Simulation summary

trigonal NiPdIrO6 in P-31c; r²SCAN+U; energy above hull: 85 meV/atom; density: 7.87 g/cm³; formation energy with spin-orbit coupling: -0.784 eV/atom
monoclinic Bi4Ti3O12 (BIT) in Cc; DFT (r2SCAN); bulk over shear modulus: 1.71; longitudinal sound speed: 4.30 km/s; transverse sound speed: 2.47 km/s; mean sound speed: 2.74 km/s; Debye temperature: 349 K; minimum lattice thermal conductivity: 0.94 W/(m K)
SrMg2Sn2 in P21/m; DFT (r2SCAN); volume: 28.0 Å³ per atom
rhombohedral Y3Mg2 in R-3c; DFT (r2SCAN); electrons per atom (filled shells, Y 4d): 2.2; band centre from the Fermi level (filled shells, Y 4d): -0.91 eV